DFT results

LaNiF₅ (space group C2/c, No. 15) | r2SCAN+U | CBM effective mass: 29.00 mₑ
Ni3AuAs8 (space group R-3) | r2SCAN | optical dielectric constant (real part, 633 nm): 14 | imaginary dielectric function ε_2(633 nm): 37
Ti2V2Al (space group I4/mmm) | r2SCAN | abs. cross section per particle volume (small sphere in water, 400–700 nm): 12 μm²/μm³ | abs. cross section per particle volume (small sphere in water, 700–1350 nm): 4.1 μm²/μm³
Tl₃Cu₂PdF₉ (space group C2, No. 5) | r2SCAN+U | average Bader volume of Tl: 25.0 Å3 | average Bader volume of Cu: 8.9 Å3 | average Bader volume of Pd: 14.0 Å3 | average Bader volume of F: 12.6 Å3
TaCrAl (space group Imma, No. 74) | r2SCAN | EFG tensor eigenvalue V_zz for Ta: 4.35 ×10²¹ V/m² | electric field gradient asymmetry η at the tantalum nucleus: 0.68 | size of the Ta NMR quadrupolar coupling C_Q: 334 MHz | highest nuclear quadrupole resonance frequency of tantalum: 68.0 MHz | EFG tensor eigenvalue V_zz for Cr: 1.92 ×10²¹ V/m² | electric field gradient asymmetry η at the chromium nucleus: 0.05
ScRhPtAl (space group F4̄3m, No. 216) | r2SCAN | imaginary part of the interband dielectric function at 3 eV: 10 | imaginary part of the interband dielectric function at 5 eV: 14
CsKCrO₄ (space group P2₁/m, No. 11) | r2SCAN | splitting of the top two valence bands: 0.00 eV
TcOF₃ (space group P2₁2₁2₁, No. 19) | r2SCAN | ΔH_f: -2.13 eV per atom
Ba₃Pb₂ThO₉ (space group P3̄m1, No. 164) | r2SCAN | in-plane electron effective mass m*_ab: 0.26 mₑ | effective electron mass in the c direction: 0.43 mₑ
Ca₂HfZrAs₄ (space group P2/m, No. 10) | r2SCAN | elastic constant C11: 148 GPa | elastic constant C12: 38.0 GPa | elastic constant C13: 48.4 GPa | elastic constant C22: 148 GPa | elastic constant C23: 48.9 GPa | elastic constant C33: 132 GPa
Ca₂Pd₂Sn₃ (space group C2/m, No. 12) | r2SCAN | average Bader volume of Ca: 14.9 Å3 | average Bader volume of Pd: 24.8 Å3 | average Bader volume of Sn: 27.6 Å3
Rb4PdSbCl12 (space group P4/mmm) | r2SCAN+rVV10 | EFG tensor eigenvalue V_zz for Rb: -0.53 ×10²¹ V/m² | electric field gradient asymmetry η at the rubidium nucleus: 0.73 | size of the Rb NMR quadrupolar coupling C_Q: 1.72 MHz | highest nuclear quadrupole resonance frequency of rubidium: 0.932 MHz | EFG tensor eigenvalue V_zz for Sb: 1.08 ×10²¹ V/m² | electric field gradient asymmetry η at the antimony nucleus: 0.00